Calculated properties

| compound | space group | functional | result |
|---|---|---|---|
| hafnium rhodium carbide (Hf3Rh2C2) | No. 139 | r²SCAN | K0 220 GPa |
| BiAsSe3 | No. 160 | GW (G0W0 from r²SCAN) | theoretical direct gap Eg^dir 0.71 eV; Z(VBM) 0.75; quasiparticle residue at the bottom of the conduction band 0.77; theoretical E_gap with SO coupling 0.44 eV; theoretical lowest direct energy gap with spin–orbit effects 0.44 eV |
| calcium yttrium iridium germanide (CaYIr2Ge4) | No. 71 | r²SCAN | average atomic basin volume of calcium from Bader analysis 12.1 Å^3; average atomic basin volume of yttrium from Bader analysis 16.1 Å^3; average atomic basin volume of iridium from Bader analysis 23.8 Å^3; average atomic basin volume of germanium from Bader analysis 18.9 Å^3 |
| nickel ruthenium fluoride (NiRuF6) | No. 148 | HSE | theoretical band gap 2.45 eV |